{"formula": "hydroxylated monoclinic HfO2(-111), with 2.3 terminal OH and 2.3 bridging OH per nm²", "case": "reaction O-SiH(NMe2)2* + H2O → O-SiH(NMe2)(OH)* + HNMe2 (co-reactant's ligand exchange; following O-H* + SiH(NMe2)3 → O-SiH(NMe2)2* + HNMe2; the grafted Si is bonded to one O of the surface), 1.31 nm² cell", "xc": "r²SCAN+rVV10", "highest occupied level of the slab (before the step, relative to vacuum) [eV]": -5.19, "lowest unoccupied level of the slab (before the step, relative to vacuum) [eV]": -1.62, "change in the cell's outward dipole (at the transition state, from the surface before the step) [e Å]": 0.05}
{"formula": "a-InGaZnO4 slab with a surface OH concentration of 6.9 per nm²", "case": "reaction O-SnCl3* + H2O → O-SnCl2(OH)* + HCl (co-reactant's ligand exchange; following O-H* + SnCl4 → O-SnCl3* + HCl; the grafted Sn is bonded to one O and one OH of the surface), in-plane supercell area of 1.16 nm²", "xc": "r²SCAN+rVV10", "remark": "one patch of a glass that a learned potential made", "highest occupied level of the slab (before the step, relative to vacuum) [eV]": -7.39, "lowest unoccupied level of the slab (before the step, relative to vacuum) [eV]": -5.21, "highest occupied level of the slab (after the step, with any gaseous product gone, relative to vacuum) [eV]": -6.94, "lowest unoccupied level of the slab (after the step, with any gaseous product gone, relative to vacuum) [eV]": -4.74}